Computed values

Formula	Symmetry	System	experiment	Functional	Remark	Result
dicalcium nitride	-	(11-20) slab, about 9 Å thick	-	DFT-PBEsol	-	electronic DOS in a window of about ±0.2 eV centered on the Fermi energy 0.338 states/eV per atom
tetragonal WGeSi	I4mm, no. 107	(110) face, 4.6 Å film	-	revPBE	-	electronic DOS in a window of about ±0.2 eV centered on the Fermi energy 0.923 states/eV per atom
monoclinic HZO	Pc, no. 7	neutral O vacancy defect (site 1 of 4), 24-atom cell	-	DFT-HSE06	-	theoretical largest energy gap near the Fermi level 3.336 eV; theoretical gap between the highest occupied and lowest unoccupied levels 1.839 eV
iridarsenite (iridium diarsenide)	-	(010) face, 12.2 Å film	-	DFT-PBE	-	EA 4.87 eV
PbMnCl2I2	P2/m	sheet, 2 layers	-	LDA (VWN)+U	-	maximum local spin moment 4.609 Bohr magnetons
rhombohedral AlGaPSb	R3m, no. 160	neutral antisite Ga on the Al sublattice, 28-atom cell, from the pure elements	-	DFT-PBEsol	doubtful: it includes the strain energy of another functional's geometry	energy of formation 0.29 eV
alpha-VSr<sub>2</sub>O<sub>4</sub>	I4/mmm, no. 139	(001) face, 12.8 Å film	-	DFT-PBE	-	surface energy 0.60 J m-2
alpha-quartz silica	-	(0001) face, 9.1 Å film	SiO2 (quartz, P3121): mean surface energy = 0.78 J/m² (powder)	DFT-PBEsol	-	surface energy 2.34 J m-2
CdIn2Se4	P-42m	under +1% of biaxial strain in the (001) plane	unstrained CdIn2Se4 (α, P-42m): band gap = 1.61 eV (83 K, indirect, photoconductivity)	mBJ	-	theoretical largest energy gap near the Fermi level 1.848 eV; theoretical gap between the highest occupied and lowest unoccupied levels 1.848 eV
Hf4AgIn	C2/m	-	-	DFT-PBE	-	formation enthalpy -0.14 eV per atom
orthorhombic AlInSc<sub>3</sub>N<sub>5</sub>	Imm2, no. 44	(010) face, 9.0 Å film	-	DFT-HSE06	-	theoretical VBM–CBM gap 2.09 eV
monoclinic Al<sub>2</sub>GeSiO<sub>7</sub>	Cm, no. 8	(010) face, 11.8 Å film	-	DFT (LDA)	-	EA 4.48 eV
triclinic AlInSO<sub>2</sub>	P1, no. 1	-	-	MACE-MPA-0 (machine-learned potential)	-	θ<sub>D</sub>^el 379.1 K
ZrTiSi2	P21/m	(010) surface, 7.4 Å film	-	DFT-PBEsol	doubtful: it includes the strain energy of another functional's geometry	surface energy 2.06 J m-2
monoclinic InAgPCl	Cm, no. 8	Mg-on-In substitution, under +4.5% of biaxial strain in the (10-10) plane (on the ordered crystal's own axes), 11.1% Mg	-	DFT-HSE06	doubtful	total spin moment m<sub>s</sub> of the cell 1 Bohr magnetons
HfZrC2	R-3m	-	-	WC	doubtful	electronic DOS in a window of about ±0.4 eV centered on the Fermi energy 0.144 states/eV per atom
trigonal NiPtSi	P3m1, no. 156	(11-20) face, 7.8 Å film	-	PET-OMat-S (machine-learned potential)	-	surface energy 1.61 J m-2
rhombohedral lithium bismuthate	R-3c, no. 167	(11-20) face, 8.1 Å film	-	SevenNet-0 (machine-learned potential)	-	surface energy 0.94 J m-2
orthorhombic Tl<sub>4</sub>Se<sub>3</sub>S	Fmm2, no. 42	-	-	rev-vdW-DF2	-	formation energy referenced to the I4/mcm phases of TlSe and TlS 3.401 meV atom⁻¹
ZnSe	Fm-3m	-	-	DFT (LDA)	doubtful	electronic DOS in a window of about ±0.4 eV centered on the Fermi energy 0.277 states/eV per atom
TaNbC2	P4/mmm	-	-	MACE-MPA-0 (machine-learned potential)	-	compression modulus 362 GPa
Zn2NCl	Pna21	-	-	DFT-PBEsol	-	volume 16.3 A^3/atom
sinoite (disilicon dinitride oxide)	-	(010) face, 11.1 Å film	-	DFT-PBEsol	-	EA 3.57 eV
tetragonal ZrHfN<sub>2</sub>	P4/mmm, no. 123	(110) face, 4.5 Å film	-	DFT-PBE	doubtful: it includes the strain energy of another functional's geometry	surface energy 1.38 J m-2